r2SCAN+rVV10 run on α-cristobalite SiO2(101) with 4.9 single silanols per nm², band of the O-H stretch of OH bonded to Al (one mode per cell) at the reacting site after the step Al-O-H* + HfCl4 → Al-O-HfCl3* + HCl (earlier: AlMe3 monomer binds at O-H and loses Me as CH4, then H2O replaces the grafted group's Me with OH, releasing CH4 (twice)), 1.6 nm² cell (remark: the product may have lower forms) finished: mean length of the stretching bonds = 0.957 Å, Cartesian force constant between the bond's two atoms (along the bond) = 52.0 eV/Å²